DFT results

Ti$_{3}$Si$_{5}$C$_{8}$ in #156, substitutional P on the C site (site 2 of 8), doped with 3.12% phosphorus / PBEsol / M$_{tot}$ per cell 1 Bohr magnetons / largest atomic spin magnetic moment 0.127 Bohr magnetons
Ga$_{3}$Al$_{4}$As$_{7}$ in #8, neutral vacancy on the Al sublattice (site 1 of 4), cell size N$_{atoms}$ = 28 / PBEsol+D3(BJ) / M$_{tot}$ per cell 0.958 Bohr magnetons / largest atomic spin magnetic moment 0.108 Bohr magnetons
Sc$_{3}$NO$_{3}$ in #11, substitutional Si on the N site, on 1 of 4 sublattice sites / r2SCAN / M$_{tot}$ per cell 1 Bohr magnetons / largest atomic spin magnetic moment 0.303 Bohr magnetons
USiS in #129, substitutional Nb on the U site, on 1 of 8 sublattice sites / HISS / M$_{tot}$ per cell 14.78 Bohr magnetons / largest atomic spin magnetic moment 1.909 Bohr magnetons
Rb2YScSe4 in P2/m, Hf substituting for Sc, 1 in 4 / PBEsol (remark: doubtful) / M$_{tot}$ per cell 0.093 Bohr magnetons / largest atomic spin magnetic moment 0.013 Bohr magnetons
InCoF$_{6}$ in #148, neutral vacancy on the F sublattice, cell size N$_{atoms}$ = 32 / HSE06 / M$_{tot}$ per cell 15 Bohr magnetons / largest atomic spin magnetic moment 3.333 Bohr magnetons
RaCuB$_{2}$O$_{5}$ in #5, substitutional Cr on the Cu site, on 1 of 6 sublattice sites / r2SCAN / M$_{tot}$ per cell 9 Bohr magnetons / largest atomic spin magnetic moment 3.145 Bohr magnetons
xifengite (Fe$_{5}$Si$_{3}$), substitutional In on the Fe site (15-fold site), on 1 of 20 sublattice sites / r2SCAN (remark: doubtful) / M$_{tot}$ per cell 33.57 Bohr magnetons
In$_{4}$Ga$_{3}$P$_{6}$As in #160, substitutional Ge on the P site (site 1 of 6), on 1 of 18 sublattice sites / PBEsol (remark: doubtful: it relaxed to a cell whose proportions differ from the given one's by over 8%) / M$_{tot}$ per cell 0.000 Bohr magnetons / largest atomic spin magnetic moment 0.000 Bohr magnetons
BSF in #38, substitutional Br on the S site, on 1 of 8 sublattice sites / MS-B86bl (remark: doubtful: the moment doesn't fit the electron count, so bands are partly filled on this k-mesh) / M$_{tot}$ per cell 0.596 Bohr magnetons / largest atomic spin magnetic moment 0.089 Bohr magnetons
LaCuW$_{2}$O$_{8}$ in #2, substitutional N on the O site (site 7 of 8), on 1 of 16 sublattice sites / r2SCAN+rVV10 / M$_{tot}$ per cell 1 Bohr magnetons / largest atomic spin magnetic moment 0.492 Bohr magnetons
CoSb$_{2}$O$_{3}$Br$_{2}$, substitutional F on the O site (site 2 of 2) in a sheet, on 1 of 12 sublattice sites / r2SCAN+rVV10 (remark: not the ground state) / M$_{tot}$ per cell 11 Bohr magnetons / largest atomic spin magnetic moment 2.518 Bohr magnetons
SnGeSi$_{2}$O$_{8}$ in #6, substitutional N on the O site (site 2 of 8), doped with 6.25% nitrogen / PBEsol / M$_{tot}$ per cell 0.999 Bohr magnetons / largest atomic spin magnetic moment 0.535 Bohr magnetons
TaIrCoAl in #160, neutral vacancy on the Ir sublattice, cell size N$_{atoms}$ = 32 / PBEsol (remark: doubtful: the moment doesn't fit the electron count, so bands are partly filled on this k-mesh) / M$_{tot}$ per cell 0.602 Bohr magnetons / largest atomic spin magnetic moment 1.236 Bohr magnetons
SiS$_{2}$ (silicon(IV) sulfide) in #14, substitutional In on the Si site, doped with 12.5% indium / r2SCAN+D3(BJ) / M$_{tot}$ per cell 1 Bohr magnetons / largest atomic spin magnetic moment 0.259 Bohr magnetons
MnSb$_{4}$Se$_{7}$ in #12, substitutional S on the Se site (next to 1 Mn and 3 Sb), on 1 of 21 sublattice sites / PBEsol (remark: not the ground state) / M$_{tot}$ per cell 15 Bohr magnetons / largest atomic spin magnetic moment 4.205 Bohr magnetons
CaGe$_{3}$S$_{4}$ in #6, substitutional Al on the Ge site (site 1 of 3), doped with 8.33% aluminum / HSE06 (remark: doubtful) / M$_{tot}$ per cell 0.000 Bohr magnetons / largest atomic spin magnetic moment 0.000 Bohr magnetons
MoO$_{2}$Cl$_{2}$ (molybdenum dioxydichloride), substitutional N on the O site (site 2 of 2) in a sheet, doped with 12.5% nitrogen / PBEsol / M$_{tot}$ per cell 1 Bohr magnetons / largest atomic spin magnetic moment 0.321 Bohr magnetons
Li3NbO4 in I-43m, Fe substituting for Nb, 1 in 4 / PBEsol+SOC / M$_{tot}$ per cell 2.998 Bohr magnetons / largest atomic spin magnetic moment 2.186 Bohr magnetons / largest absolute orbital contribution to an atom's magnetic moment 0.007 Bohr magnetons
BaNiO3 in P63mc, Au_Ni, 1 in every 6 substituted / PBEsol / M$_{tot}$ per cell 1 Bohr magnetons / largest atomic spin magnetic moment 0.334 Bohr magnetons
Cd$_{6}$SSe$_{2}$Te$_{3}$ in #25, neutral Te-on-Cd antisite defect (site 1 of 4), cell size N$_{atoms}$ = 24 / r2SCAN+D3(BJ) (remark: doubtful: the moment doesn't fit the electron count, so bands are partly filled on this k-mesh) / M$_{tot}$ per cell 0.666 Bohr magnetons / largest atomic spin magnetic moment 0.217 Bohr magnetons
TiGaF$_{6}$ in #148, neutral vacancy on the Ga sublattice, cell size N$_{atoms}$ = 32 / HSE06 / M$_{tot}$ per cell 1 Bohr magnetons / largest atomic spin magnetic moment 0.908 Bohr magnetons
Hf$_{2}$SnGeO$_{8}$ in #47, neutral vacancy on the Ge sublattice, cell size N$_{atoms}$ = 48 / PBEsol / M$_{tot}$ per cell 3.926 Bohr magnetons / largest atomic spin magnetic moment 0.534 Bohr magnetons
Ta$_{2}$O$_{5}$ (tantalum(V) oxide) in #65, substitutional Pd on the Ta site, doped with 12.5% palladium / PBEsol / M$_{tot}$ per cell 0.924 Bohr magnetons / largest atomic spin magnetic moment 0.199 Bohr magnetons